DFT results

cesium barium cadmium oxide (Cs₂BaCd₂O₄) in C2/m by PBEsol → E_form -1.48 eV atom⁻¹
WZnAl₂ intermetallic in I4̄m2 by PBEsol → E_form -0.09 eV atom⁻¹
Sn₃GeO₈ in P4̄m2 by HSE06 (remark: doubtful: it includes the strain energy of another functional's geometry) → E_form -1.58 eV atom⁻¹
ScHf₃C₂S₂ in P3m1 by SevenNet-0 (machine-learned potential) → E_form -1.40 eV atom⁻¹
Ge₂Te₅ in C2/m by HSE06 (remark: doubtful: it includes the strain energy of another functional's geometry) → E_form 0.01 eV atom⁻¹
titanium tin telluride (TiSnTe₄) in P3m1 by SevenNet-0 (machine-learned potential) (remark: doubtful: it includes the strain energy of another functional's geometry) → E_form -0.44 eV atom⁻¹
Mg2Sc6FeCo3 in I4mm by PET-OMat-S (machine-learned potential) → E_form -0.24 eV atom⁻¹
Pt2Ag2Zn in I4/mmm by PET-OMat-S (machine-learned potential) → E_form -0.25 eV atom⁻¹
Ti₆PdSn intermetallic in Pm3̄ by SCAN+rVV10 → E_form -0.42 eV atom⁻¹
LaNbSi3 in P63/mmc by HSE06 (remark: doubtful: it includes the strain energy of another functional's geometry) → E_form -0.71 eV atom⁻¹
FrPtClF₅ in Cm by r2SCAN → E_form -1.76 eV atom⁻¹
Ti2Cd in I4/mmm by BEEF-vdW → E_form -0.04 eV atom⁻¹
W₃Cu intermetallic in Pm3̄n by LDA → E_form 0.25 eV atom⁻¹
potassium rubidium bismuth fluoride (K₂RbBiF₆) in R3 by SevenNet-l3i5 (machine-learned potential) → E_form -2.73 eV atom⁻¹
ZrTaMo₂ intermetallic in Fm3̄m by PBEsol → E_form -0.05 eV atom⁻¹
Cu2MnSnSSe3 in Cm by MACE-MPA-0 (machine-learned potential) → E_form -0.37 eV atom⁻¹
PtAg₃ intermetallic in P4/mmm by r2SCAN → E_form -0.01 eV atom⁻¹
barium magnesium arsenide (Ba₂MgAs₂) in Cmc2₁ by r2SCAN → E_form -1.27 eV atom⁻¹
hafnium zirconium titanium nitride (Hf₂ZrTiN₄) in Cmmm by PET-MAD-S 1.6 (machine-learned potential) → E_form -1.94 eV atom⁻¹
AlLaSn intermetallic in I4/mmm by AM05 (remark: doubtful: it includes the strain energy of another functional's geometry) → E_form -0.57 eV atom⁻¹
matlockite (PbFCl) in P4/nmm by r2SCAN → E_form -2.04 eV atom⁻¹; vs lab value: formation enthalpy -534 kJ/mol (tetragonal)
VTaRh6 in P4/mmm by PET-MAD-S 1.6 (machine-learned potential) → E_form -0.53 eV atom⁻¹
Ti₂WC₂Si in P6₃mc by N12 → E_form -0.70 eV atom⁻¹
Ca3ZnO4 in Cmmm by MACE-MPA-0 (machine-learned potential) → E_form -2.64 eV atom⁻¹